Simulation summary

glaserite-type Na2BaMg(PO4)2 (P-3m1, #164) was studied in r²SCAN, where its net magnetic moment equals 0.00 μB/atom.

Within GGA-PBE, Au2Be (I4/mmm) is found to have a net magnetic moment of 0.00 μB/atom.

BaAg2As2 (I4/mmm) was studied in GGA-PBE, where its net magnetic moment equals 0.00 μB/atom.

hexagonal Ca3AlN3 (P63/m, #176) was studied in r²SCAN, where its net magnetic moment equals 0.00 μB/atom.